First-principles data

Mg2CrSO8 [Amm2] by PBEsol → volume per atom 11.6 A^3/atom
PbSn$_4$SeTe$_4$ [I4mm, no. 107] by PBEsol → volume per atom 30.7 A^3/atom
tantalum zirconium molybdenum phosphide (TaZrMo$_2$P$_4$) [Amm2, no. 38] by r2SCAN → volume per atom 15.8 A^3/atom
In4GaP3As2 [R3m] by r2SCAN → volume per atom 25.7 A^3/atom
strontium palladium phosphide (SrPdP) [I4$_1$md, no. 109] by MACE-MPA-0 (machine-learned potential) → volume per atom 22.1 A^3/atom
cesium barium iridium hydride (CsBaIrH$_6$) [F-43m, no. 216] by r2SCAN+SOC → volume per atom 16.3 A^3/atom
ordered Ge$_{0.5}$Si$_{5.5}$C [R3m, no. 160] by r2SCAN → volume per atom 17.4 A^3/atom
cubic perovskite CsMgCl$_3$ by r2SCAN → volume per atom 26.2 A^3/atom
CuNiGe3O8 [Cm], -2.25% biaxial strain in the (100) plane by BEEF-vdW → volume per atom 10.5 A^3/atom
ordered KNa$_{0.5}$Li$_{0.5}$ZnSe$_2$ [C222, no. 21] by LDA → volume per atom 22.6 A^3/atom
indium gallium aluminum phosphide (InGaAlP$_3$) [P3m1, no. 156], (0001) in-plane biaxial strain of +1.5% by r2SCAN → volume per atom 22.6 A^3/atom
KScGeBr$_3$Cl$_3$ [P1, no. 1] by r2SCAN → volume per atom 31.7 A^3/atom
LaIrGa$_3$ intermetallic [I4mm, no. 107] by r2SCAN → volume per atom 19.9 A^3/atom
BeZn$_2$OTe$_2$ [P6$_3$mc, no. 186] by PBE0 → volume per atom 21.2 A^3/atom
VCo intermetallic [Cmmm, no. 65] by PBEsol → volume per atom 11.3 A^3/atom
RuRhAl$_2$ intermetallic [Fm-3m, no. 225] by MS1 → volume per atom 13.2 A^3/atom
hafnium silicide (Hf$_2$Si) [I4/mcm, no. 140], +1% [110] uniaxial strain by r2SCAN+SOC → volume per atom 18.6 A^3/atom
ordered Ga$_{0.4}$Al$_{0.2}$In$_{0.4}$As [R3m, no. 160] by HISS → volume per atom 24.6 A^3/atom
Mg2CdHgTe4 [P3m1] by HSE06 → volume per atom 34.6 A^3/atom
magnesium zinc oxide (MgZn$_2$O$_3$) [P3m1, no. 156], pressure: 10 GPa by PET-OMAD-S+D3(BJ) (machine-learned potential) → volume per atom 10.9 A^3/atom
Zr3Co6Al2In [Immm] by r2SCAN+rVV10 → volume per atom 14.2 A^3/atom
MgZnCdHgSe4 [I-4] by rev-vdW-DF2 → volume per atom 27.6 A^3/atom
ordered Ge$_{0.125}$Si$_{0.875}$ [Pmm2, no. 25] by GFN1-xTB (tight binding) → volume per atom 22.3 A^3/atom
AtCl3 [Cmc21] by r2SCAN+D3(BJ) → volume per atom 31.6 A^3/atom